Calculated properties

DFT-PBEsol run on Q³ α-cristobalite SiO2(101) surface (4.9 SiOH nm⁻²), band of the rock of CH3 bonded to N (mixed with the rock of CH3 bonded to C; the higher in wavenumber of 2 such; one mode per cell) at the reacting site before the step O-Hf(NEtMe)(OH)2* + H2O → O-Hf(OH)3* + HNEtMe (earlier: Hf(NEtMe)4 binds at O-H and loses NEtMe as HNEtMe, then H2O replaces the grafted group's NEtMe with OH, releasing HNEtMe (twice)), cell area 1.6 nm² (remark: not checked against measurements; rough, from few k-points) finished: IR intensity per cell summed over both in-plane directions = 14 km/mol